Simulation summary

SnTaNbS5O (space group Cm) by r2SCAN => avg. NN distance (O) 1.946 Å, avg. NN distance (S) 2.330 Å